Computed values

compound  space group  functional  result
orthorhombic Au₂Li  Immm, no. 71  DFT-r2SCAN  theoretical density 13.66 g/cm^3; E_coh per atom 3.21 eV atom⁻¹; density of states at the Fermi level 0.25 per eV per atom
cubic Pt₇Zn  Fm3̄m, no. 225  DFT-r2SCAN  theoretical density 19.60 g/cm^3; ΔE vs. competing phases -18 meV per atom; density of states at the Fermi level 1.30 per eV per atom